## Si-I, Co–Zn complex (Co_i–Zn_Si), charge -1, spin 1, about C3v symmetry, nucleus: Si with 3 Si at 2.34 Å, 1 Zn at 2.43 Å and 1 Co at 2.65 Å, 2.65 Å from the atom with the most spin, mean of 3 alike
DD-PBE0 on HSE06 geometries results
remark: the isotropic part lacks core polarization
²⁹Si isotropic hyperfine coupling constant: -30.1 MHz
b(²⁹Si) (A∥ = a + 2b): -2.66 MHz

## 3C-SiC, Zn substituting for Si (Zn_Si), 3C polytype, charge -1, spin 1/2, about C3v symmetry, nucleus: Si with 4 C at 1.86 to 1.90 Å, 1.86 Å from the atom with the most spin, mean of 3 alike
DD-PBE0 on HSE06 geometries results
remark: the isotropic part lacks core polarization
²⁹Si isotropic hyperfine coupling constant: 22.5 MHz
b(²⁹Si) (A∥ = a + 2b): 0.42 MHz

## beta-Si3N4 in #176, Si–Hf complex (Si_N–Hf_Si), charge 0, spin 1/2, on the N site with 3 Si at a mean 1.74 Å, about C1 symmetry, nucleus: Si with 3 N at 1.74 to 1.76 Å and 1 Si at 2.35 Å, 2.35 Å from the atom with the most spin
DD-PBE0 on HSE06 geometries results
remark: the isotropic part lacks core polarization
²⁹Si isotropic hyperfine coupling constant: 17.4 MHz
b(²⁹Si) (A∥ = a + 2b): 1.46 MHz